{"formula": "zinc-blende InAs", "sg": "F-43m", "case": "(100) surface, ending in half a plane of In over As, from the bulk band edges", "observed": "InAs (F-43m): ionisation energy 5.31 eV (photothreshold)", "xc": "DFT-HSE06", "E_vac − E_VBM [eV]": 4.9}
{"formula": "Ba2WO5", "sg": "Pnma", "case": "(100) surface, ending in BaO2 (out of BaWO2) over O, W (out of BaWO2) and BaO, from the bulk band edges", "xc": "DFT-HSE06", "E_vac − E_VBM [eV]": 5.8}
{"formula": "thallium trifluoride (031) surface", "sg": "Pnma", "case": "outermost layer 0.5 F (out of 2 F), subsurface half a layer of F, 0.5 F (out of 2 F), half a layer of Tl, half a layer of Tl, 1.5 F (out of 2 F), half a layer of F, F, 1.5 F (out of 2 F) and Tl, from the bulk band edges", "xc": "DFT-r2SCAN", "E_vac − E_VBM [eV]": 10.4}
{"formula": "Tl2Te3", "sg": "C2/c", "case": "(001) surface, ending in half a plane of Te over Te and Tl, from the bulk band edges", "xc": "r2SCAN+rVV10", "E_vac − E_VBM [eV]": 4.8}